Calculated properties

| Crystal | Space group | Theory | Result |
|---|---|---|---|
| orthorhombic AsAuK2 | Cmcm | r²SCAN | volume 29.7 Å³/atom |
| RhF3 | R-3c | r²SCAN | theoretical density 5.67 g/cm^3; energy relative to competing phases -268 meV atom⁻¹; cohesive energy Ec 3.83 eV/atom |